Calculated properties

rhombohedral Pd3Co4 in R-3m, #166 / PBEsol / net magnetization: 1.13 μB per atom
trigonal V3TaTi2C4 in P-3m1, #164, external pressure of 4 GPa / PBEsol / net magnetization: 0.17 μB per atom